First-principles data

Q: What does hybrid DFT (HSE06) give for a neutral Si interstitial in WTi2SiC4 (space group Pm) (32-atom cell)?
A: The DOS near EF (about ±0.4 eV) is 0.241 states/eV per atom.

Q: What does DFT (r2SCAN) give for AlGa2S3 (space group Cm, no. 8) (remark: doubtful)?
A: The average electron effective mass is 0.37 m_e.

Task: estimate the rev-vdW-DF2 result for the (110) surface of RhPt (space group I41/amd) (9.5 Å film) (remark: doubtful: it includes the strain energy of another functional's geometry).
Answer: surface energy σ 2.6 J/m^2

Task: estimate the DFT-LDA result for a neutral S-on-Ge antisite defect in GeSH2 (space group Cm, no. 8) (36-atom cell, from the pure elements) (remark: doubtful: it includes the strain energy of another functional's geometry).
Answer: formation energy E_f 2.1 eV